Q: What does DD-r2SCAN give for As on Si's site next to interstitial N in diamond cubic Si (Fd-3m) (in its lowest form at each charge) (remark: the pair may not be bound)?
A: The lowest principal value of the elastic dipole (positive if it expands the crystal) (charge +2, Fermi level at the valence band top) is -7.5 eV, the middle principal value of the elastic dipole (positive if it expands the crystal) (charge +2, Fermi level at the valence band top) is 7.4 eV and the highest principal value of the elastic dipole (positive if it expands the crystal) (charge +2, Fermi level at the valence band top) is 15.4 eV.

Task: estimate the HSE06 result for a phosphorus interstitial defect (P_i) in β-gallium sesquioxide (at the global minimum of its migration energy profile) (remark: not checked against measurements).
Answer: lowest principal value of the elastic dipole (positive if it expands the crystal) (charge +3, Fermi level at the valence band top) 20.8 eV, middle principal value of the elastic dipole (positive if it expands the crystal) (charge +3, Fermi level at the valence band top) 23.3 eV and highest principal value of the elastic dipole (positive if it expands the crystal) (charge +3, Fermi level at the valence band top) 38.2 eV

Task: estimate the HSE06 result for zirconium at the aluminum position (ZrAl) in aluminium nitride (ground-state structure at each charge state q) (remark: not checked against measurements).
Answer: lowest principal value of the elastic dipole (positive if it expands the crystal) (charge -1, Fermi level at the valence band top) 3.7 eV, middle principal value of the elastic dipole (positive if it expands the crystal) (charge -1, Fermi level at the valence band top) 20.9 eV and highest principal value of the elastic dipole (positive if it expands the crystal) (charge -1, Fermi level at the valence band top) 20.9 eV

Task: estimate the HSEsol result for boron at the silicon position (BSi) in 4H-carborundum (ground-state structure at each charge state q) (remark: not checked against measurements).
Answer: lowest principal value of the elastic dipole (positive if it expands the crystal) (charge 0) -8.3 eV, middle principal value of the elastic dipole (positive if it expands the crystal) (charge 0) -7.5 eV and highest principal value of the elastic dipole (positive if it expands the crystal) (charge 0) -4.7 eV

Task: estimate the DD-r2SCAN result for hafnium at the indium position (HfIn) in indium gallium zinc oxide (P2/m) (ordered-cation model, ground-state structure for each q) (remark: not checked against measurements).
Answer: lowest principal value of the elastic dipole (positive if it expands the crystal) (charge +1, Fermi level at the valence band top) -2.7 eV, middle principal value of the elastic dipole (positive if it expands the crystal) (charge +1, Fermi level at the valence band top) -0.2 eV and highest principal value of the elastic dipole (positive if it expands the crystal) (charge +1, Fermi level at the valence band top) 3.2 eV

Q: What does r²SCAN give for Re on Zr's site in monoclinic ZrO2 (P21/c) (in its lowest form at each charge) (remark: the supercell may bias an open shell's anisotropy; not checked against measurements)?
A: The lowest principal value of the elastic dipole (positive if it expands the crystal) (charge +1, Fermi level at the valence band top) is -10.0 eV, the middle principal value of the elastic dipole (positive if it expands the crystal) (charge +1, Fermi level at the valence band top) is -7.5 eV and the highest principal value of the elastic dipole (positive if it expands the crystal) (charge +1, Fermi level at the valence band top) is -5.0 eV.

Task: estimate the r²SCAN result for interstitial gallium (Ga_i) in gallium mononitride (ground-state structure at each charge state q) (remark: not checked against measurements).
Answer: lowest principal value of the elastic dipole (positive if it expands the crystal) (charge +3, Fermi level at the valence band top) 13.4 eV, middle principal value of the elastic dipole (positive if it expands the crystal) (charge +3, Fermi level at the valence band top) 22.9 eV and highest principal value of the elastic dipole (positive if it expands the crystal) (charge +3, Fermi level at the valence band top) 22.9 eV

Q: What does DD-r2SCAN give for selenium at the oxygen position (SeO) in alpha-quartz silicon(IV) oxide (P3_221) (ground-state structure at each charge state q) (remark: the supercell may bias an open shell's anisotropy; not checked against measurements)?
A: The lowest principal value of the elastic dipole (positive if it expands the crystal) (charge +1, Fermi level at the valence band top) is 1.0 eV, the middle principal value of the elastic dipole (positive if it expands the crystal) (charge +1, Fermi level at the valence band top) is 3.0 eV and the highest principal value of the elastic dipole (positive if it expands the crystal) (charge +1, Fermi level at the valence band top) is 10.3 eV.